First-principles data

Formula & Symmetry & Theory & Remark & Result \\
\hline
F$_8$KLiU & I$\bar{4}$, tetragonal & HSE & - & total magnetic moment per atom 0.00 Bohr magnetons per atom \\
KCoMn2S4 & P2/c & r²SCAN & - & ΔE$_{f}$ -0.95 eV per atom \\
Cs$_{5}$Co$_{3}$O$_{8}$ & C2 & r2SCAN+U & the magnetic order is undecided & largest atomic magnetic moment 2.88 μB; μ$_{0M}$ 0.20 T; energy by which FM order is favored over the best competing order -237 meV per magnetic atom \\
Na$_{2}$AgAlP$_{2}$ & Ibam & HSE & - & ΔE$_{f}$ -0.52 eV per atom \\
TlPbCl$_{3}$ (thallium lead trichloride) & Cmcm & an optimally tuned hybrid (PBE-based) & - & tuned short-range Fock exchange fraction α 37.5 %; Wannier function spread (tuning orbital) 1.54 Å² \\
simple cubic bismuth & - & r2SCAN+rVV10 & - & ΔE$_{f}$ 0.05 eV per atom \\
Sr$_{5}$CaSn$_{3}$ & P3m1 & r²SCAN & - & ΔE$_{f}$ -0.73 eV per atom \\
WSiI$_{2}$Cl$_{5}$ & P2$_{1}$/m & r2SCAN+U+rVV10 & - & ΔE$_{f}$ -0.99 eV per atom \\